a single Re adatom at an A step (with a square microfacet) of Re(0001) by r2SCAN+rVV10 (remark: this method missed its lab check on metal adatoms) => Ead at the lower side of the step edge (isolated-atom reference, negative = stable) -7.656 eV
amorphous SiO2 with one OH group to six Si (modelled as Si36O75H6), reaction Si-O + HCl → Si-Cl + H-O of one molecule with one Si-O bond, at one 1.6 Å bond picked as typical, with the attacked Si bonded to 4 O, and the leaving O to 2 Si at an angle of 150° to the bond, in the product by r2SCAN+rVV10 (remark: the glass is a bond-switching model) => Bader charge on the attacked Si atom 3.20 e, leaving O Bader charge -1.46 e, Bader charge of the chlorine from the molecule -0.74 e, Bader charge of the transferred hydrogen 0.66 e